Calculated properties

r2SCAN+D3(BJ) predicts that HfTiSe4 (space group C2/c, no. 15) has an energy relative to the C2/m order of -0.276 meV/atom.

r2SCAN gives Ti2Mo5Co (space group Pmmm, no. 47) a density of states within about 0.2 eV of the Fermi level of 0.698 states/eV per atom, a spin polarisation near the Fermi level of 16.50 % and a largest spin moment on one atom of 1.534 μB.

LDA gives IrGe4 (space group P3121, no. 152) (ε_biax = -4.5% in the (0001) plane) a density of states within about 0.4 eV of the Fermi level of 0.255 states/eV per atom.

r2SCAN gives Hf2TiW3C2 (space group P3m1) (+1.5% biaxial strain in the (0001) plane) a lattice constant a of 3.095 Å, a lattice constant c of 14.64 Å, a density of 13.40 g/cm³, a mean distance to the nearest neighbour of 2.365 Å, a shortest distance from W to its first shell of neighbours of 2.135 Å and a longest distance from W to its first shell of neighbours of 2.148 Å.